Formula, System, Theory, Remark, Result
clean ruthenium (0001) surface, "reaction SiH3(NiPr2) → SiH2(NiPr2)* + H* (SiH3(NiPr2) = (diisopropylamino)silane) at a full inhibitor layer of butanethiol (bound by BuSH → C4H9S* + ½ H2; 5.7 per nm²), lateral cell area: 1.57 nm²", optB88-vdW//r2SCAN+rVV10, "not checked against measurements; from a constrained structure, not a true saddle", transition-state energy (relative to the separated reactants) 4.71 eV; activation barrier (from the adsorbed state) 5.23 eV
clean molybdenum (110) surface, "reaction MoO2Cl2 → MoO2Cl* + Cl* at a full inhibitor layer of N,N-dimethylaniline (bound by PhNMe2 → C8H10N* + ½ H2; 2.0 per nm²), lateral cell area: 1.54 nm²", rev-vdW-DF2//r2SCAN+rVV10, "not checked against measurements; a higher saddle may lie on the way; from a constrained structure, not a true saddle", transition-state energy (relative to the separated reactants) -1.58 eV; activation barrier (from the adsorbed state) 1.07 eV
bare Cu(111), "reaction [C2F3O2]* + HfCl4 → Cl* + [C2F3O2]HfCl3* at a full inhibitor layer of CF3COOH (bound by CF3COOH → C2O2F3* + ½ H2; 6.1 per nm²), 1.48 nm² cell", optB88-vdW//r2SCAN+rVV10, not checked against measurements; the top may be a constrained point on the way into the layer, transition-state energy (relative to the separated reactants) 1.29 eV
clean TiN(100) surface, "reaction MoCl5 → MoCl4* + Cl* at a full inhibitor layer of methanethiol (bound by MeSH → CH3S* + ½ H2; 6.2 per nm²), lateral cell area: 1.78 nm²", optB88-vdW//r2SCAN+rVV10, not checked against measurements; the top may be a constrained point on the way into the layer, "transition-state energy (relative to the separated reactants) -1.08 eV; shift of the transition-state energy by the inhibitor (inhibited less uninhibited surface, each at its best site) 3.99 eV"
OH-terminated amorphous HfO₂ (6.7 OH nm⁻²), "reaction O-[C3H9Si]* + Hf(NMe2)4 → O-Hf(NMe2)3* + [C3H9Si]NMe2 (Hf(NMe2)4 = tetrakis(dimethylamido)hafnium) at a full inhibitor layer of chlorotrimethylsilane (bound by SiMe3Cl + H* → SiC3H9* + HCl; 2.5 per nm²), less one molecule per cell,, lateral cell area: 1.19 nm²", ωB97M-V//r2SCAN+rVV10, "not checked against measurements; from a constrained structure, not a true saddle; one patch of a glass that a learned potential made; other bonds change too", transition-state energy (relative to the separated reactants) -0.36 eV; activation barrier (from the adsorbed state) 0.84 eV
OH-terminated amorphous Al₂O₃ (7.2 OH nm⁻²), "reaction Ru(C6H6)(chd) → Ru(C6H6)* + chd (with further changes of bonds; Ru(C6H6)(chd) = (benzene)(1,3-cyclohexadiene)ruthenium), lateral cell area: 1.11 nm²", r2SCAN+rVV10, this method missed its lab check on barriers; a lower path may exist; crowded by its periodic images; one patch of a glass that a learned potential made; other bonds change too; the slab has a lower form, transition-state energy (relative to the separated reactants) 1.11 eV
a-Si₃N₄ with 4.3 NH₂/nm² and 4.3 NH/nm², "reaction [C4H10O3Si]H* + Hf(NMe2)4 → [C4H10O3Si]Hf(NMe2)3* + HNMe2 (Hf(NMe2)4 = tetrakis(dimethylamido)hafnium) at a full inhibitor layer of butyltrihydroxysilane (bound by Si(nBu)(OH)3 + NH2* → SiC4H11O3* + NH3; 3.4 per nm²), less one molecule per cell,, lateral cell area: 1.16 nm²", ωB97M-V//r2SCAN+rVV10, not checked against measurements; an unconfirmed saddle; its edge-sharing tetrahedra may be unusually reactive; one patch of a glass that a learned potential made; the reference layer relaxed to a lower form; the slab has a lower form, transition-state energy (relative to the separated reactants) -1.24 eV; activation barrier (from the adsorbed state) 0.13 eV
α-cristobalite SiO₂(101) terminated by 4.9 non-geminal single silanol groups per nm², "reaction O-Hf(C5H5)(NMe2)2* + O3 → O-Hf(C5H5)(NMe2)(NMeCH2-OOOH)* (oxidant's insertion; following O-H* + HfCp(NMe2)3 → O-Hf(C5H5)(NMe2)2* + HNMe2; the grafted Hf is bonded to one O of the surface), 1.63 nm² slab cell", r2SCAN+rVV10, not checked against measurements; a barrierless path may exist; a higher saddle may lie on the way; a lower path may exist; one determinant describes ozone poorly, transition-state energy (relative to the separated reactants) -0.72 eV; reverse barrier 2.00 eV